Simulation summary

| formula | space group | functional | real dielectric function ε<sub>1</sub>(633 nm) | absorptive part ε<sub>2</sub> of the complex permittivity for 633 nm light |
|---|---|---|---|---|
| manganese cobalt copper nitride (MnCo<sub>2</sub>CuN) | P4/mmm | r2SCAN meta-GGA | 2.3 | 18 |